Relaxed structures from a DFT study of one Re atom on free-standing monolayer 1H-WSe2 with O in place of one Se of the upper face

They can include metastable forms and reference structures, such as a clean host or a free molecule. Learned potentials proposed many of the starting structures, and made any amorphous part.

A slab (OReSe53W27, net moment 3 μB), relaxed in r2SCAN+rVV10:
82
Lattice="14.8463 8.5715 0 -14.8463 8.5715 0 0 0 17" pbc="T T F"
Se -11.442 8.593 5.747
Se 0.043 0.047 7.504
Se 9.875 5.728 7.735
Se 11.552 8.623 7.714
Se -1.639 14.313 7.71
Se 1.672 14.351 7.702
Se 4.852 2.811 7.758
Se -4.962 2.884 7.779
Se -1.667 2.91 7.765
Se 1.596 2.959 7.752
Se -6.611 5.722 7.812
Se -3.319 5.738 7.786
Se 3.269 5.744 7.796
Se 6.557 5.714 7.766
Se -0.03 5.78 7.778
Se -8.354 8.545 7.774
Se -4.996 8.584 7.778
Se -1.679 8.607 7.78
Se 1.641 8.605 7.791
Se 4.936 8.591 7.798
Se 8.239 8.583 7.774
Se -6.653 11.424 7.764
Se 3.319 11.448 7.817
Se 6.604 11.423 7.81
Se -3.316 11.453 7.753
Se 0.012 11.46 7.764
Se 4.996 14.225 7.786
W -12.169 8.281 7.889
W -1.563 0.925 9.338
W -0.007 15.38 9.318
Re 1.353 1.191 9.449
W -3.311 3.823 9.446
W 3.231 3.817 9.444
W 6.533 3.801 9.422
W 8.236 6.666 9.42
W 11.559 6.705 9.37
W -10.041 9.477 9.389
W -6.667 9.522 9.433
W 9.915 9.539 9.423
W -3.336 9.561 9.433
W -0.02 9.561 9.441
W -4.973 12.402 9.409
W -1.646 12.43 9.404
W 1.642 12.437 9.443
W -0.016 3.886 9.452
W -8.28 6.654 9.475
W -4.957 6.688 9.456
W -1.677 6.706 9.452
W 1.616 6.706 9.459
W 4.934 6.68 9.45
W 3.287 9.543 9.469
W 6.605 9.518 9.463
W 4.982 12.372 9.504
W 8.251 12.377 9.472
W 3.396 15.027 9.529
O 14.776 8.597 10.392
Se -11.796 8.567 10.941
Se 11.635 8.596 11.043
Se -1.607 14.393 11.024
Se -4.934 2.848 11.118
Se -1.636 2.8 11.07
Se -6.592 5.73 11.125
Se -3.309 5.726 11.121
Se 3.276 5.728 11.108
Se 6.584 5.701 11.094
Se 9.918 5.741 11.059
Se -0.038 5.772 11.131
Se -8.358 8.595 11.09
Se -4.995 8.608 11.103
Se -1.686 8.623 11.106
Se 1.619 8.607 11.125
Se 4.942 8.575 11.128
Se 8.28 8.557 11.098
Se -9.97 11.377 11.074
Se -6.64 11.443 11.073
Se -3.311 11.486 11.076
Se -0.017 11.48 11.09
Se 3.269 11.456 11.129
Se 1.552 14.358 11.099
Se 1.586 2.94 11.186
Se 6.629 11.398 11.152
Se -9.808 5.668 11.253

A slab (OReSe53W27, net moment 3 μB), relaxed in r2SCAN+rVV10:
82
Lattice="14.8463 8.5715 0 -14.8463 8.5715 0 0 0 17" pbc="T T F"
Se 1.665 3.23 6.371
Se -1.678 2.819 6.718
Se -0.017 5.808 6.736
Se 3.33 5.808 6.745
Se -1.688 14.257 6.736
Se -0.033 17.121 6.666
Se -4.954 2.871 6.784
Se -6.588 5.721 6.822
Se -3.284 5.724 6.776
Se 6.58 5.739 6.765
Se 9.864 5.715 6.761
Se -11.432 8.494 6.806
Se -8.223 8.557 6.848
Se -4.922 8.568 6.789
Se -1.625 8.624 6.794
Se 4.933 8.641 6.812
Se 8.225 8.592 6.777
Se 11.518 8.572 6.757
Se 1.66 8.655 6.807
Se -9.866 11.389 6.769
Se -6.596 11.431 6.772
Se -3.292 11.437 6.8
Se 6.59 11.46 6.84
Se -9.888 5.729 6.892
Se 0.042 11.508 6.861
Se 3.273 11.522 6.887
Se 1.664 14.443 7.018
Re 1.698 1.272 7.906
W 0.034 3.808 8.292
W 3.267 3.826 8.321
W -3.267 3.801 8.425
W 6.595 3.831 8.428
W 11.517 6.649 8.428
W -1.645 6.697 8.439
W 1.655 6.707 8.417
W 4.954 6.707 8.446
W 8.227 6.679 8.434
W 9.886 9.526 8.437
W 13.21 9.455 8.396
W -4.963 12.393 8.442
W -6.571 3.817 8.483
W -8.202 6.65 8.53
W -4.913 6.664 8.464
W -9.873 9.503 8.518
W -6.55 9.538 8.456
W -3.286 9.532 8.461
W 6.604 9.537 8.477
W 0.005 9.567 8.488
W 3.295 9.575 8.505
W -1.67 12.411 8.484
W 4.969 12.395 8.546
W -0.267 15.27 8.522
W 1.638 12.468 8.571
W -11.366 6.715 8.714
O 14.377 8.339 9.712
W -13.342 8.476 9.722
Se 1.63 2.719 9.922
Se -1.564 2.8 10.025
Se 0.018 5.67 10.037
Se -4.897 2.849 10.112
Se 4.909 2.908 10.067
Se -3.251 5.694 10.111
Se 3.284 5.692 10.055
Se 6.585 5.726 10.105
Se 9.861 5.727 10.102
Se -8.136 8.6 10.143
Se -4.913 8.572 10.128
Se -1.64 8.578 10.132
Se 1.646 8.572 10.138
Se 4.95 8.585 10.143
Se 8.258 8.567 10.119
Se 11.54 8.573 10.08
Se -3.328 11.432 10.124
Se -6.609 11.454 10.109
Se -6.521 5.708 10.163
Se 6.649 11.411 10.166
Se -0.029 11.461 10.177
Se 3.292 11.462 10.208
Se -1.79 14.265 10.203
Se -9.753 5.642 10.282
Se 1.555 14.431 10.259
Se -11.062 8.444 10.629

A slab (OReSe53W27, net moment 3 μB), relaxed in r2SCAN+rVV10:
82
Lattice="14.8463 8.5715 0 -14.8463 8.5715 0 0 0 17" pbc="T T F"
Se 14.658 8.464 6.58
Se 1.614 3.278 6.673
Se -11.201 8.331 6.673
Se -1.656 2.863 6.947
Se 4.977 2.874 6.902
Se 6.6 5.74 6.928
Se 9.876 5.703 6.916
Se 3.325 5.815 6.934
Se -8.149 8.544 6.934
Se 8.231 8.585 6.95
Se 11.477 8.578 6.874
Se -6.577 11.418 6.928
Se -3.297 11.408 6.95
Se -1.68 14.223 6.874
Se 1.651 14.278 6.947
Se -4.947 2.87 6.97
Se -6.568 5.701 6.98
Se -3.289 5.713 6.986
Se -0.035 5.784 6.986
Se -4.91 8.553 6.975
Se -1.641 8.585 6.985
Se 1.652 8.605 6.98
Se 4.951 8.615 6.975
Se 0.011 11.424 6.97
Se 3.302 11.439 6.986
Se 6.614 11.43 6.985
Se 4.991 14.222 6.986
Re 1.787 1.032 7.357
W 3.304 3.87 8.539
W 11.544 6.666 8.55
W 13.166 9.446 8.5
W -9.844 9.499 8.539
W -0.083 15.251 8.5
W -3.285 3.794 8.637
W 0.011 3.831 8.609
W 6.616 3.821 8.574
W -11.523 6.666 8.609
W -8.216 6.658 8.633
W 1.658 6.699 8.633
W 4.968 6.699 8.617
W 8.249 6.671 8.6
W -6.562 9.525 8.617
W -3.288 9.531 8.645
W 6.61 9.531 8.645
W 9.894 9.514 8.609
W -4.945 12.381 8.6
W -1.661 12.385 8.609
W 1.643 12.403 8.637
W -6.585 3.806 8.653
W -4.931 6.656 8.654
W -1.661 6.693 8.661
W 0.004 9.538 8.653
W 3.298 9.546 8.654
W 4.965 12.359 8.661
W 1.378 0.796 9.536
O 14.567 8.411 9.601
Se -1.608 2.757 10.237
Se 4.943 2.855 10.186
Se 9.915 5.725 10.247
Se 11.579 8.552 10.235
Se -1.651 14.325 10.235
Se 1.583 14.373 10.237
Se -6.586 5.713 10.319
Se -3.286 5.689 10.323
Se -0.004 5.725 10.29
Se 3.328 5.726 10.263
Se 6.612 5.706 10.266
Se -8.224 8.592 10.263
Se -4.937 8.577 10.308
Se -1.646 8.594 10.327
Se 1.654 8.584 10.319
Se 4.958 8.58 10.308
Se 8.266 8.556 10.289
Se -6.599 11.446 10.266
Se 6.619 11.421 10.327
Se 9.918 11.405 10.299
Se -3.304 11.453 10.289
Se -0.011 11.46 10.299
Se 3.283 11.454 10.323
Se 4.956 14.278 10.29
Se 1.693 3.053 10.42
Se -11.357 8.512 10.42

A slab (OReSe53W27, net moment 3 μB), relaxed in r2SCAN+rVV10:
82
Lattice="14.8463 8.5715 0 -14.8463 8.5715 0 0 0 17" pbc="T T F"
Se -1.988 13.87 6.438
Se 0.112 0.498 6.45
Se 11.705 8.489 6.734
Se -5.118 14.16 6.744
Se -1.679 3.024 6.768
Se 1.71 3.063 6.772
Se 8.277 8.541 6.841
Se -3.403 11.277 6.847
Se 9.909 11.407 6.844
Se -6.636 5.697 6.917
Se -3.344 5.74 6.889
Se 6.557 5.672 6.885
Se -0.011 5.802 6.856
Se 3.319 5.76 6.882
Se -5.021 8.529 6.92
Se -1.692 8.559 6.896
Se 1.66 8.574 6.883
Se 4.962 8.574 6.872
Se -6.675 11.346 6.909
Se -9.918 11.38 6.916
Se 0.036 11.351 6.857
Se 6.585 11.418 6.896
Se 3.273 11.452 6.919
Se 4.899 14.257 6.914
Se -11.597 8.504 6.985
Se -8.328 8.537 6.955
Se 1.367 14.411 7.201
Re -0.91 15.748 7.555
W -3.43 15.044 8.331
W -1.481 1.154 8.379
W -1.684 12.213 8.434
W 1.585 1.238 8.457
W -3.3 3.812 8.523
W 0.002 3.891 8.49
W 3.308 3.858 8.55
W 8.25 6.623 8.507
W 1.653 6.687 8.547
W 6.631 9.493 8.529
W 9.988 9.472 8.465
W -5 12.339 8.516
W 8.264 12.338 8.544
W -8.292 6.619 8.602
W -4.984 6.644 8.583
W -1.675 6.669 8.551
W 4.958 6.682 8.551
W -9.974 9.505 8.61
W -6.653 9.473 8.604
W -3.362 9.476 8.579
W -0.012 9.488 8.553
W 3.317 9.512 8.553
W 1.598 12.291 8.623
W -8.285 12.351 8.576
W 4.946 12.367 8.593
W 3.333 15.097 8.693
W 0.752 15.928 9.325
O 0.087 0.561 9.681
Se -1.462 14.387 9.744
Se 11.735 8.482 9.982
Se 8.343 8.545 10.149
Se -1.622 2.888 10.185
Se 1.632 2.988 10.221
Se -6.604 5.651 10.239
Se -3.313 5.688 10.221
Se -0.009 5.743 10.204
Se 6.609 5.714 10.21
Se 3.311 5.752 10.221
Se -1.674 8.549 10.229
Se -11.773 8.555 10.241
Se 1.655 8.566 10.22
Se 4.987 8.571 10.215
Se 9.94 11.338 10.168
Se -6.622 11.408 10.232
Se -3.324 11.427 10.193
Se -0.08 11.371 10.219
Se 6.631 11.374 10.214
Se -4.933 14.255 10.175
Se 4.905 2.855 10.254
Se -8.32 8.536 10.271
Se -4.991 8.534 10.268
Se 3.307 11.36 10.251
Se 5.001 14.214 10.329
Se 1.793 14.048 10.562

A slab (OReSe53W27, net moment 3 μB), relaxed in r2SCAN+rVV10:
82
Lattice="14.8463 8.5715 0 -14.8463 8.5715 0 0 0 17" pbc="T T F"
Se -14.44 8.344 6.365
Se -11.344 8.541 6.815
Se 1.782 14.153 6.83
Se 1.665 2.905 6.909
Se -9.765 5.652 6.947
Se -1.676 14.297 6.941
Se 3.292 5.713 7.019
Se 6.58 5.693 7.043
Se -3.273 5.847 7.03
Se 8.139 8.499 7.023
Se -8.146 8.554 6.978
Se -1.629 8.62 7.048
Se 1.65 8.572 7.019
Se -9.861 11.433 6.966
Se -6.574 11.445 7.019
Se 0.019 11.429 6.98
Se 3.367 11.379 6.983
Se -3.28 11.463 7.032
Se -1.62 2.925 7.058
Se -6.5 5.67 7.076
Se -0.009 5.747 7.067
Se 9.878 5.733 7.079
Se 4.932 8.545 7.053
Se 11.536 8.544 7.082
Se -4.909 8.611 7.059
Se 6.692 11.391 7.075
Se -4.807 2.783 7.327
Re -1.057 0.674 8.117
W -13.109 9.411 8.354
W 0.164 15.274 8.366
W -11.471 6.64 8.512
W 3.302 3.757 8.629
W -9.839 9.503 8.597
W -1.589 12.441 8.648
W 1.705 12.368 8.61
W 0.031 3.804 8.698
W 4.924 6.629 8.709
W -8.19 6.664 8.663
W 1.658 6.681 8.698
W 11.556 6.674 8.73
W 3.285 9.519 8.691
W -6.58 9.552 8.691
W -3.263 9.585 8.717
W 0.029 9.568 8.688
W -8.254 12.353 8.682
W -4.943 12.389 8.705
W 4.988 12.357 8.665
W -6.585 3.814 8.8
W 8.177 6.643 8.753
W -4.913 6.732 8.756
W -1.649 6.753 8.751
W 6.553 9.482 8.751
W -3.211 4.197 8.873
W 9.573 9.266 8.882
W 11.883 10.252 9.057
O -14.6 8.472 9.365
Se 1.647 2.652 10.214
Se -11.574 8.536 10.166
Se -1.463 14.44 10.229
Se 1.682 14.36 10.173
Se 3.273 5.635 10.344
Se -9.9 5.733 10.274
Se -8.249 8.572 10.323
Se -9.919 11.366 10.306
Se 0.053 11.503 10.32
Se 3.309 11.453 10.328
Se 6.538 5.637 10.388
Se 0.039 5.73 10.364
Se -6.598 5.758 10.404
Se 4.867 8.537 10.382
Se 1.648 8.588 10.367
Se -4.941 8.668 10.385
Se -1.6 8.674 10.392
Se -6.602 11.436 10.366
Se 6.567 11.428 10.403
Se -3.231 11.514 10.354
Se -4.953 14.257 10.379
Se -4.959 2.871 10.495
Se -1.604 3.087 10.597
Se -3.289 5.975 10.558
Se 11.3 8.433 10.635
Se 8.001 8.452 10.564

A slab (OReSe53W27, net moment 3 μB), relaxed in r2SCAN+rVV10:
82
Lattice="14.8463 8.5715 0 -14.8463 8.5715 0 0 0 17" pbc="T T F"
Se -14.723 8.533 6.645
Se -11.309 8.442 6.706
Se -1.628 3.119 6.845
Se -3.28 5.903 6.842
Se 0.02 5.893 6.841
Se 8.047 8.433 6.816
Se 1.651 2.789 6.907
Se 6.526 5.637 6.913
Se -6.524 5.671 6.915
Se 3.273 5.687 6.904
Se 11.382 8.447 6.852
Se -8.162 8.529 6.896
Se 4.892 8.533 6.922
Se -4.926 8.618 6.927
Se 1.658 8.618 6.918
Se -1.636 8.669 6.926
Se -9.901 11.386 6.88
Se -6.607 11.41 6.906
Se 3.333 11.417 6.894
Se 6.652 11.369 6.916
Se -3.289 11.469 6.928
Se 0.018 11.46 6.908
Se -5.016 14.234 6.911
Se 1.699 14.25 6.854
Se 5.055 14.197 6.87
Se -1.618 14.297 6.883
Se 9.995 11.33 7.002
Re -0.439 1.532 8.449
W -12.916 9.204 8.393
W 3.299 3.759 8.544
W 0.009 4.099 8.544
W -11.44 6.625 8.495
W -9.862 9.456 8.529
W 0.066 15.3 8.471
W -3.249 4.162 8.589
W -8.185 6.619 8.56
W 4.899 6.618 8.586
W 8.142 6.605 8.584
W -4.918 6.713 8.594
W 1.654 6.705 8.581
W -1.629 6.769 8.591
W 9.574 9.207 8.58
W -6.581 9.529 8.584
W 3.293 9.542 8.586
W 6.551 9.453 8.588
W -3.285 9.581 8.599
W 0.021 9.581 8.59
W 11.937 10.168 8.554
W -8.279 12.313 8.576
W 4.996 12.329 8.565
W 8.287 12.339 8.584
W -4.982 12.366 8.587
W -1.615 12.432 8.576
W 1.694 12.39 8.555
W -3.321 15.152 8.554
O -14.544 8.5 9.496
Se 1.58 2.671 10.083
Se 3.261 5.646 10.24
Se -6.554 5.679 10.245
Se -11.452 8.46 10.24
Se -8.22 8.531 10.224
Se 9.991 11.329 10.163
Se -9.938 11.351 10.22
Se 3.322 11.449 10.247
Se 6.635 11.385 10.244
Se 0.035 11.493 10.243
Se 5 14.237 10.21
Se -4.992 14.251 10.241
Se 1.682 14.341 10.169
Se -1.56 14.392 10.195
Se -1.604 3.039 10.271
Se 6.526 5.627 10.254
Se 0.025 5.845 10.307
Se -3.277 5.894 10.345
Se 4.889 8.533 10.255
Se 11.424 8.454 10.26
Se -4.941 8.62 10.262
Se 1.66 8.611 10.256
Se -1.627 8.666 10.267
Se -6.619 11.411 10.261
Se -3.278 11.492 10.252
Se 8.057 8.433 10.355

A slab (OReSe53W27, net moment 3 μB), relaxed in r2SCAN+rVV10:
82
Lattice="14.8463 8.5715 0 -14.8463 8.5715 0 0 0 17" pbc="T T F"
Se -0.288 16.968 6.401
Se -1.912 14.088 6.537
Se -9.706 5.659 6.712
Se -11.342 8.565 6.661
Se 11.418 8.58 6.685
Se 1.686 14.325 6.682
Se 9.759 5.68 6.752
Se 4.945 8.613 6.845
Se 8.218 8.597 6.818
Se -3.379 11.343 6.785
Se -6.648 11.405 6.841
Se 0 11.417 6.76
Se 6.664 11.44 6.847
Se 3.332 11.468 6.798
Se -4.87 2.897 6.874
Se -1.52 2.9 6.948
Se 4.91 2.929 6.901
Se -6.504 5.713 6.873
Se -3.232 5.689 6.923
Se 3.27 5.741 6.938
Se 6.538 5.736 6.854
Se 0.041 5.773 6.912
Se -4.939 8.53 6.863
Se -8.192 8.58 6.854
Se -1.643 8.569 6.862
Se 1.669 8.603 6.88
Se 1.644 2.707 7.392
W -13.317 8.12 8.1
W -0.398 15.083 8.168
W 11.459 6.628 8.347
W -11.228 6.639 8.38
W 13.115 9.346 8.362
W -1.714 12.359 8.388
W 1.634 12.446 8.389
W -6.542 3.814 8.534
W 6.596 3.833 8.533
W -8.191 6.65 8.511
W 4.942 6.745 8.544
W 8.212 6.686 8.476
W -6.574 9.509 8.53
W -3.313 9.515 8.511
W 6.608 9.55 8.507
W 9.901 9.516 8.474
W -9.829 9.591 8.506
W -0.003 9.588 8.5
W 3.32 9.608 8.509
W -4.983 12.372 8.456
W 4.991 12.423 8.478
W -3.214 3.775 8.571
W -4.894 6.66 8.563
W -1.616 6.718 8.58
W 1.649 6.751 8.606
W 3.4 3.933 8.693
W 0.05 4.067 8.73
Re 0.718 1.494 9.345
O -0.302 16.84 9.383
Se 1.569 14.55 9.843
Se -11.661 8.673 10.041
Se 9.875 5.717 10.096
Se 11.545 8.484 10.093
Se -3.316 11.449 10.121
Se -0.006 11.549 10.092
Se 3.264 11.561 10.121
Se -1.763 14.263 10.055
Se -1.515 2.675 10.247
Se -9.826 5.713 10.208
Se -6.554 5.71 10.207
Se -3.248 5.693 10.238
Se 6.609 5.759 10.183
Se -8.235 8.568 10.185
Se -4.929 8.577 10.212
Se 8.26 8.581 10.156
Se -1.644 8.664 10.199
Se 1.662 8.713 10.198
Se 4.959 8.664 10.193
Se -6.576 11.442 10.171
Se 6.617 11.45 10.169
Se 9.948 11.39 10.192
Se 3.355 5.885 10.287
Se -9.817 11.44 10.255
Se -0.006 5.939 10.356
Se 1.749 3.306 10.599
